Simulation summary

We ran DFT-PBEsol on hexagonal ScZn₂ [P6/mmm, No. 191] (biaxial ε_∥ = -1%, (0001) plane) and found that its DOS within ~0.2 eV of E_F is 0.688 states/eV per atom, its mean Fermi velocity ⟨v_F⟩ is 4.748 10⁵ m/s, its E_strain is 2.373 meV per atom and its mean in-plane stress σ_∥ (positive = tensile) is -2.147 GPa.

We ran N12-SX on cubic V [Pm3̄n, No. 223] and found that its DOS within ~0.2 eV of E_F is 0.371 states/eV per atom.